First-principles data

DFT-r2SCAN run on K₂Pt₃SnSe₆ (P-3m1, No. 164) finished: net magnetization = 0.0 μ_B/atom
DFT-r2SCAN run on NbSi (Pnma) finished: bulk modulus = 198 GPa
r2SCAN with spin-orbit coupling run on Cd₂ZnO₃ (Imm2, No. 44) finished: CBM spin splitting (r2SCAN) = 0.000 meV, r2SCAN k-linear spin-splitting coefficient at the CBM = 0.10 eV Å, Rashba contribution to the spin texture at the conduction band edge (r2SCAN) = 87 %, proportion of conduction band edge spin polarization along one axis, r2SCAN meta-GGA = 83 %, overall uniaxial spin fraction at the conduction band minimum in r²SCAN = 83 %, ΔE_valley (VBM, r2SCAN) = 0.000 meV
strained cells' levels (r2SCAN, without spin-orbit coupling) run on copper aluminum telluride (I-42d, No. 122) finished: deformation potential Ξ of the conduction band = 6.0 eV
DFT-HSE06 run on Li₁₁ZrSb₅ (Cm, No. 8) finished: calculated E_gap = 0.8 eV
DFT-r2SCAN run on BaPd₄Ga₆ (P-6m2, No. 187) finished: formation energy per atom = -0.6 eV per atom
Boltzmann equation in r2SCAN, with Al's mass set to 45 run on orthorhombic gadolinium aluminate, temperature: 300, grain: 20, mass of: Al, mass: 45.0 (remark: without scattering by spins) finished: directionally averaged κL at 300 K from the r2SCAN phonon BTE with one element's mass altered = 9.14 W m⁻¹ K⁻¹, maximum directional κL at 300 K from the r2SCAN phonon Boltzmann transport equation with one element's mass modified = 10.19 W m⁻¹ K⁻¹, minimum over directions of the lattice thermal conductivity κl at 300 K from r2SCAN Boltzmann transport with mass substitution on one element = 7.76 W m⁻¹ K⁻¹, ratio of maximum to minimum directional lattice thermal conductivity at 300 K from the Boltzmann transport equation with r2SCAN and an altered atomic mass for one element = 1.31, mean phonon thermal conductivity of the isotopically pure crystal at 300 K from the Boltzmann transport equation in r2SCAN, with the mass of one element altered = 9.21 W m⁻¹ K⁻¹, lattice thermal conductivity along the a axis at 300 K from the Boltzmann transport equation in r2SCAN with the atomic mass of one element changed = 7.76 W m⁻¹ K⁻¹
Boltzmann equation in the hybrid HSE06 run on Ag₂InGaS₄ (I-4, No. 82), temperature: 300 finished: average lattice thermal conductivity at 300 K from the Boltzmann transport equation (HSE06) = 1.35 W m⁻¹ K⁻¹, κL along the lowest-κ direction at 300 K (HSE06, BTE) = 1.28 W m⁻¹ K⁻¹, anisotropy factor κ_lat(max)/κ_lat(min) at T = 300 K from the BTE with the HSE06 hybrid functional = 1.08, average phonon linewidth-to-frequency ratio at 300 K from the Boltzmann transport equation with HSE06 = 3.31 %
phonons alone in PBEsol, with the spins held in order, at 300 K run on VWMnB₄ (Imm2, No. 44) finished: ρph(300 K) = 28.03 μΩ·cm, phonon-limited electron mean free path at 300 K = 5.3 nm
DFT-r2SCAN run on Sn₅Se₇ (101) (C2/m, No. 12) finished: E_surf = 0.2 J/m^2
r2SCAN+rVV10 run on Ta2N (P-31m) finished: net magnetization = 0.0 μ_B/atom
DFT-r2SCAN run on ScHf6N8 (Fm-3m) finished: r2SCAN plasma frequency = 5.49 eV, electrical resistivity of a square nanowire 8 nm wide at 300 K (r2SCAN) = 26.5 μΩ·cm, phonon contribution to the electrical resistivity at 77 K (Ziman formula) = 1.69 μΩ·cm, Drude relaxation time at 300 K (r2SCAN) = 9.9 fs, r2SCAN phonon-limited TCR at 300 K = 0.449 % per K, maximum-to-minimum directional resistivity ratio from the r²SCAN functional = 1.00
DFT-r2SCAN run on Pr2WC2 (P42/mnm) finished: plasma frequency anisotropy ωp,mid/ωp,max along the principal axes = 1, integrated solar absorptance A_sol of an optically flat surface = 49 %, visible light transmittance of a film 200 nm thick = 0.00 %, plasmonic figure of merit −ε′/ε″ at 555 nm = 0.00, optical reflectivity at a wavelength of 555 nm = 45 %, polarization contrast in reflectance at 555 nm = 0 points
DFT-HSE06 run on TeSe₃O (P1, No. 1) finished: calculated smallest direct gap = 2.11 eV
DFT-r2SCAN run on Ba₃SrMg₂Te₂O₁₂ (21-34) (R3m, No. 160) finished: E_surf = 1.3 J/m^2
DFT-r2SCAN run on Y₉U₅O₂₈ (123) (P-1, No. 2) finished: E_surf = 1.0 J/m^2
DFT-HSE06 run on Ho₂CuS (Cmcm, No. 63) finished: formation energy per atom = -1.2 eV per atom
Boltzmann equation in r2SCAN run on Cu₂MgGeTe₄ (I-42m, No. 121) finished: Wigner coherence term as a fraction of the total lattice thermal conductivity at 300 K (r2SCAN, Boltzmann transport) = 1.32 %, max-to-min anisotropy ratio of the phonon thermal conductivity at 300 K from r²SCAN BTE calculations = 1.24, lattice contribution to the thermal conductivity along the least conducting axis at 300 K, calculated by solving the BTE with the r²SCAN functional = 5.55 W m⁻¹ K⁻¹, mean relative phonon linewidth at 300 K (BTE, r2SCAN) = 1.36 %, direction-averaged lattice contribution to the thermal conductivity at 300 K from Boltzmann transport theory at the r2SCAN level = 6.42 W m⁻¹ K⁻¹
DFT-HSE06 run on Ag₆SiO₄(SO₄) (I4₁/amd, No. 141) finished: calculated E_gap = 0.9 eV
r2SCAN+U run on CaNiSi2O6 (C2/c) finished: largest atom-resolved magnetic moment = 1.73 μB, magnetization = 0.00 T, energy by which FM order is favored over the best competing order = -2 meV per magnetic atom
r2SCAN+rVV10 run on CaY₂Se₂S₂ (111) (P2/m, No. 10) finished: E_surf = 0.6 J/m^2
r2SCAN+rVV10 run on Ti₃C₂S (0001) (P6₃/mmc, No. 194) finished: WF = 5.2 eV
r2SCAN+rVV10 run on Mn₅Ge₃ (P6₃/mcm, No. 193) finished: density = 7.41 g/cm3, decomposition energy (negative if stable) = -36 meV/atom, cohesive energy = 3.91 eV per atom, density of states at the Fermi energy = 0.40 per eV per atom
r2SCANh run on MgZnSi₂P₄ (I-4, No. 82) finished: net magnetization = 0.0 μ_B/atom
DFT-HSE06 run on AgMg2InTe4 (I-42m) finished: κph(300 K) along a from HSE06 Boltzmann transport calculations = 3.25 W m⁻¹ K⁻¹, lattice thermal conductivity along the b axis at 300 K from the Boltzmann transport equation with HSE06 = 3.25 W m⁻¹ K⁻¹, c-axis κl at T = 300 K obtained by solving the BTE at the HSE06 level = 3.15 W m⁻¹ K⁻¹, phonon mean free path at which the normalized cumulative κL reaches 0.5 (BTE with HSE06, T = 300 K) = 112.9 nm, isotropic average of κl at 300 K in the absence of isotopic disorder (HSE06 Boltzmann transport calculation) = 3.26 W m⁻¹ K⁻¹, Γ_4ph/Γ_total of heat-carrying modes (300 K, BTE, HSE06) = 26.4 %
DFT-r2SCAN run on CsS3 (P-1) finished: bulk modulus = 12 GPa
DFT-HSE06 run on SrGa₄Se₇ (Pc, No. 7) finished: calculated E_gap = 2.6 eV
DFT-r2SCAN run on La₅Pd₂Ga₃ (Cmcm, No. 63) finished: density = 7.03 g/cm3, decomposition energy (negative if stable) = 64 meV/atom, cohesive energy = 4.33 eV per atom, density of states at the Fermi energy = 0.70 per eV per atom
DFT-HSE06 run on AlGeO₃ (P-31m, No. 162) finished: HSE06 birefringence at 193 nm = 0.278, HSE06 refractive index at 193 nm = 2.23
r2SCAN with independent particles and HSE06's gap, at long wavelengths run on MgZn₂S₃ (Cmc2₁, No. 36) finished: long-wavelength birefringence in the independent-particle approximation = 0.016, index of refraction n(λ → ∞) at the independent-particle level = 2.17
derived from AMSET without the carriers' screening of phonons (r2SCAN's bands fitted to HSE06's, with spin-orbit coupling), and from the phonons' Boltzmann equation (r2SCAN+rVV10) run on Cu₂GaAlTe₄ (I-4, No. 82) finished: peak p-type ZT at 600 K with the lattice thermal conductivity scaled from 300 K = 0.242
DFT-r2SCAN run on LuTiSbO₆ (P312, No. 149) finished: density = 6.70 g/cm3, decomposition energy (negative if stable) = 30 meV/atom, cohesive energy = 5.99 eV per atom